Calculated properties

When Zr2PtPdAlGa [Amm2] is calculated with r2SCAN, the mean nearest-neighbour (NN) distance of aluminum for a coordination number of 11 is 2.875 Å.

We ran r2SCAN on FeAl2Cd4 [C2/m] and found that its mean nearest-neighbour (NN) distance of aluminum for a coordination number of 11 is 2.954 Å and its mean nearest-neighbour (NN) distance of cadmium for a coordination number of 11 is 3.013 Å.